Simulation summary

We ran PBEsol+U+SOC on a neutral sulfur interstitial in monoclinic Li₂S₃U (C2/m, monoclinic) (36-atom cell) (remark: doubtful: the moment doesn't fit the electron count, so bands are partly filled on this k-mesh) and found that its total spin moment per cell is 7.769 μ_B, its maximum local spin moment is 1.485 μ_B and its maximum absolute m_orb over all atomic sites is 3.355 μ_B.
When a neutral zirconium monovacancy (site 2 of 2) in orthorhombic O₈SiTiZr₂ (Cmm2, orthorhombic) (48-atom cell) is calculated with PBEsol (remark: doubtful: the moment doesn't fit the electron count, so bands are partly filled on this k-mesh), the total spin moment per cell is 2.517 μ_B and the maximum local spin moment is 0.319 μ_B.
When a titanium-for-indium substitution in monoclinic AlGaInSb₃ (P2, monoclinic) (1 in 4) is calculated with LDA, the total spin moment per cell is 0.917 μ_B and the maximum local spin moment is 0.720 μ_B.
When a neutral tin monovacancy in rhombohedral CsO₃RbSn₂ (R-3m, rhombohedral) (28-atom cell) is calculated with LDA (remark: doubtful: the moment doesn't fit the electron count, so bands are partly filled on this k-mesh), the total spin moment per cell is 0.544 μ_B and the maximum local spin moment is 0.035 μ_B.
When a neutral Ti vacancy in a sheet of Ti2MnTe6 (27-atom cell) is calculated with HISS, the total spin moment per cell is 7.71 μ_B and the maximum local spin moment is 3.854 μ_B.
We ran PBEsol on a vanadium-for-iron substitution in ε-FeSi (1 in 16) and found that its total spin moment per cell is 2.998 μ_B and its maximum local spin moment is 0.425 μ_B.
When a phosphorus-for-titanium substitution in ramsdellite-type O₂Ti (1 in 8) is calculated with r2SCAN, the total spin moment per cell is 1 μ_B and the maximum local spin moment is 0.511 μ_B.
We ran TASK on a niobium-for-yttrium substitution in perovskite O₃ScY (12.5% Nb) and found that its total spin moment per cell is 2 μ_B and its maximum local spin moment is 1.553 μ_B.